Computed values

- cubic samarium dititanate (Fd-3m): HSE06 hybrid DFT density 6.35 g/cm³, energy above competing phases 24 meV/atom
- corundum-type lutetium sesquisulfide: perturbation theory (r2SCAN) electronic permittivity, as AMSET was given it 5.8
- Cu2ZnGeTe2S2 (P1), temperature: 300: Boltzmann equation in r2SCAN+rVV10 mean lattice thermal conductivity at 300 K by the Boltzmann equation in r2SCAN 6.75 W/(m K), lattice thermal conductivity in its worst direction at 300 K by the Boltzmann equation in r2SCAN 6.55 W/(m K), ratio of the best direction's lattice thermal conductivity to the worst's at 300 K by the Boltzmann equation in r2SCAN 1.08, mean width of the phonons, as a share of their frequency, in r2SCAN with dispersion forces at 300 K 1.8 %, share of the lattice thermal conductivity that is tunnelling between modes at 300 K by the Boltzmann equation in r2SCAN 1.11 %
- scheelite-type thulium orthovanadate: r2SCAN meta-GGA bulk modulus 168 GPa
- orthorhombic BaGaPd2 (Pmmn): isotropic Eliashberg theory in r2SCAN superconducting temperature by isotropic Eliashberg theory in r2SCAN 0.0 K
- trigonal SbTe (P-3m1): r2SCAN+rVV10 bulk modulus 33 GPa
- CuMg2InSe4 (Cm): r2SCAN meta-GGA lattice thermal conductivity in its best direction at 300 K by the Boltzmann equation in r2SCAN 4.42 W/(m K)
- orthorhombic BrSZr (Pmmn), element: S, hole: whole: r2SCAN meta-GGA distance of the first peak above the first inflection 2.9 eV
- trigonal calcium magnesium nitride (P-3m1): r2SCAN+rVV10 bulk modulus 113 GPa
- tetragonal IrNiO6Sb (P42nm): r2SCAN+U shear modulus 103 GPa, Young's modulus 267 GPa
- tetragonal CoFe4V (P4/mmm), (213) facet: r2SCAN meta-GGA work function 4.12 eV
- Tl2PbS2 (P-3m1): r2SCAN meta-GGA density 7.58 g/cm³, energy above competing phases 1 meV/atom, cohesive energy 3.11 eV/atom
- Na2MgHf(PO4)2(SO4) (Cc): PBE0 formation energy -2.48 eV per atom
- stannite Cu2CdSiTe4 (I-42m): Boltzmann equation in r2SCAN ratio of the best direction's lattice thermal conductivity to the worst's at 300 K by the Boltzmann equation in r2SCAN 1.28, lattice thermal conductivity in its worst direction at 300 K by the Boltzmann equation in r2SCAN 4.12 W/(m K), mean width of the phonons, as a share of their frequency, at 300 K by the Boltzmann equation in r2SCAN 1.51 %, mean lattice thermal conductivity at 300 K by the Boltzmann equation in r2SCAN 4.90 W/(m K)
- Bi2Ga2Se5 (P-3m1): r2SCAN+rVV10 net magnetic moment 0.00 μB per atom
- rhombohedral In3Se (R-3m): r2SCAN+rVV10 formation energy -0.28 eV per atom
- tetragonal Ag5Zn4 (I4/mmm), (211) facet: r2SCAN meta-GGA work function 4.37 eV
- K3YF6 (P21/c): r2SCAN0 net magnetic moment 0.00 μB per atom
- rock salt thorium nitride, wavelength: 633, thickness: 10: r2SCAN meta-GGA redness a* -7, yellowness b* 49, chroma C* 49, share of sunlight that a flat surface absorbs 35 %, transmittance of daylight through a film 10 nm thick 68 %, width of the hyperbolic range of photon energy 0.00 eV
- monoclinic Cu2SiTe3 (Cc): HSE06 hybrid DFT least vertical distance from the electrons' band to the next, near its edge, in HSE06, up to 5 eV 0.14 eV
- Ga4Se3 (Pnnm): r2SCAN+rVV10 formation energy -0.48 eV per atom
- orthorhombic AlSe6Y3 (Cmc21): r2SCAN+rVV10 volume 25.8 Å³ per atom
- orthorhombic Ni2PdZr2 (Immm): r2SCAN meta-GGA bulk modulus 158 GPa
- Er4UC4 (C2/m): r2SCAN meta-GGA density 10.08 g/cm³, energy above competing phases 11 meV/atom, states at Fermi level 0.37 per eV per atom